First-principles data

4H-SiC (P63mc), Sc on Si's site next to vanadium (V, which isn't a vacancy) on Si's site, 4H polytype, charge -1, spin 1/2, on the quasi-cubic site of Si and the quasi-cubic site of Si, about C1 symmetry, nucleus: V with 4 C at 1.88 to 2.00 Å, part of the defect and with the most spin / HSE06 (remark: transition-metal guests' couplings missed their lab check; the orbital term is left out, and may be large) / A_iso(⁵¹V): -66.0 MHz / vanadium-51 axial hyperfine parameter b (with A∥ = a + 2b): -91.8 MHz